Computed values

LDA run on Mg-Sc-Cu compound MgSc₂Cu (P4/mmm) (remark: doubtful: the average over energy may be far from the value at the Fermi level itself, and can even change the other way) finished: DOS near EF (about ±0.2 eV) = 0.935 states/eV per atom, average band velocity magnitude at EF = 2.615 10⁵ m/s
optB88-vdW run on Cu2Sn3 (P-3m1) finished: DOS near EF (about ±0.2 eV) = 0.395 states/eV per atom
LDA run on Ta-Pt-Al compound TaPt₂Al (P4/mmm) finished: DOS near EF (about ±0.2 eV) = 0.646 states/eV per atom, average band velocity magnitude at EF = 4.561 10⁵ m/s
r²SCAN+D3(BJ)-ATM run on titanium silicide (Ti₅Si) (R32) finished: DOS near EF (about ±0.2 eV) = 0.789 states/eV per atom
PBEsol run on Ti-Fe-Ni-Al compound TiFeNiAl (F-43m) finished: DOS near EF (about ±0.2 eV) = 0.815 states/eV per atom, average band velocity magnitude at EF = 2.716 10⁵ m/s, spin polarisation in the vicinity of the Fermi level = 0.70 %, largest atomic spin magnetic moment = 0.180 μB
WC run on Ta-Mo-Mn compound TaMo₂Mn (Immm) finished: DOS near EF (about ±0.2 eV) = 0.696 states/eV per atom, average band velocity magnitude at EF = 5.111 10⁵ m/s
HSEsol run on Pt-Cu-Ni compound Pt₂Cu₅Ni (I4/mmm), (100)-plane biaxial strain: +2%, cell clamped out of plane (remark: doubtful: the average over energy may be far from the value at the Fermi level itself, and can even change the other way) finished: DOS near EF (about ±0.2 eV) = 0.356 states/eV per atom
HSE06 run on Sr-Al-In compound Sr₃AlIn₂ (P4/mmm) (remark: doubtful) finished: DOS near EF (about ±0.2 eV) = 0.464 states/eV per atom
AM05 run on Nb5Ru (P4/mmm) finished: DOS near EF (about ±0.2 eV) = 0.790 states/eV per atom
HSE06 run on Ga2AsSb (P4/nmm), on the lattice of In2AsSb finished: DOS near EF (about ±0.2 eV) = 0.320 states/eV per atom
HSE06 run on zirconium nitride (ZrN) (P-62m), biaxially strained by +2.4% in the (0001) plane finished: DOS near EF (about ±0.2 eV) = 0.606 states/eV per atom, strain energy per atom = 19.59 meV per atom, mean in-plane stress (negative in compression) = 9.679 GPa
HSE12 run on Cd-Pt-Ga compound Cd₃Pt₄Ga (I4/mmm) finished: DOS near EF (about ±0.2 eV) = 0.183 states/eV per atom
r²SCAN+SOC run on Co-Ni compound CoNi₅ (P4/mmm) finished: DOS near EF (about ±0.2 eV) = 1.101 states/eV per atom, largest atomic spin magnetic moment = 1.945 μB, largest magnitude of the atomic orbital moment μL = 0.071 μB
PBEsol run on B1 HfN, strained +5.4% in shear between [001] and [110] finished: DOS near EF (about ±0.2 eV) = 0.286 states/eV per atom, average band velocity magnitude at EF = 11.11 10⁵ m/s, strain energy per atom = 13.22 meV per atom, shearing stress = 6.909 GPa
rev-vdW-DF2+SOC run on manganese tin sulfide (MnSnS₄) (P2/m), strained +4.5% in shear between [010] and [001] finished: DOS near EF (about ±0.2 eV) = 0.151 states/eV per atom, largest atomic spin magnetic moment = 2.883 μB, largest magnitude of the atomic orbital moment μL = 0.003 μB
HSE06 run on zirconium zinc germanide (ZrZnGe₂) (P4/nmm) (remark: doubtful) finished: DOS near EF (about ±0.2 eV) = 0.183 states/eV per atom
r²SCAN+rVV10 run on scandium cobalt iron germanide (ScCoFeGe₂) (I-4m2), biaxially strained by -2.25% in the (001) plane finished: DOS near EF (about ±0.2 eV) = 0.627 states/eV per atom, strain energy per atom = 12.54 meV per atom, mean in-plane stress (negative in compression) = -5.901 GPa
PBEsol+U run on molybdenum ruthenium iridium oxide (MoRuIrO₆) (P3m1) finished: DOS near EF (about ±0.2 eV) = 0.259 states/eV per atom, spin polarisation in the vicinity of the Fermi level = 4.32 %, largest atomic spin magnetic moment = 1.884 μB
LDA run on BAl3PSb3 (R3m) finished: DOS near EF (about ±0.2 eV) = 0.084 states/eV per atom
HSE06 run on Hf-Ti-Ru-Zn compound HfTiRuZn (I4/mmm) finished: DOS near EF (about ±0.2 eV) = 0.234 states/eV per atom, G_VRH = 84.71 GPa, E_VRH = 216.3 GPa, elastic constant C11 = 300.4 GPa, elastic constant C12 = 101.2 GPa, elastic constant C13 = 115.3 GPa
OFR2 run on ruthenium silicide (RuSi) (P4/nmm) finished: DOS near EF (about ±0.2 eV) = 0.518 states/eV per atom, average band velocity magnitude at EF = 3.474 10⁵ m/s
optB86b-vdW run on Sc-Zn-Al compound ScZn₂Al (P4/mmm) finished: DOS near EF (about ±0.2 eV) = 0.623 states/eV per atom, average band velocity magnitude at EF = 5.398 10⁵ m/s
WC run on Rh-Cu-Al compound Rh₂CuAl (Fm-3m) finished: DOS near EF (about ±0.2 eV) = 0.998 states/eV per atom, average band velocity magnitude at EF = 3.433 10⁵ m/s
PBEsol run on YRhCuSi2 (I-4m2) finished: DOS near EF (about ±0.2 eV) = 0.585 states/eV per atom, G_VRH = 64.62 GPa, E_VRH = 168.9 GPa, elastic constant C11 = 217.8 GPa, elastic constant C12 = 80.52 GPa, elastic constant C13 = 123.8 GPa
vdW-DF-cx run on Ag-Sn compound Ag₅Sn (R32) finished: DOS near EF (about ±0.2 eV) = 0.271 states/eV per atom
HISS run on AlB2-type CaSi₂, under 2.5 GPa finished: DOS near EF (about ±0.2 eV) = 0.410 states/eV per atom, average band velocity magnitude at EF = 7.699 10⁵ m/s
HSE06 run on Au-Rh compound Au₇Rh (Fm-3m), same cell size and shape as Ir₇Rh finished: DOS near EF (about ±0.2 eV) = 0.356 states/eV per atom
HSE06 run on Si₄C₃Ge (P-43m) finished: DOS near EF (about ±0.2 eV) = 0.060 states/eV per atom
HSE06 run on Ti-Ir-Ga compound Ti₃IrGa₅ (P-62m) finished: DOS near EF (about ±0.2 eV) = 0.441 states/eV per atom
HISS run on aluminum boride (AlB) (R3m) finished: DOS near EF (about ±0.2 eV) = 0.157 states/eV per atom, average band velocity magnitude at EF = 13.85 10⁵ m/s
HSE06 run on yttrium carbide (Y₃C) (R-3c) finished: DOS near EF (about ±0.2 eV) = 1.177 states/eV per atom
MS-PBEl run on Zr5Cd (P4/mmm) finished: DOS near EF (about ±0.2 eV) = 1.149 states/eV per atom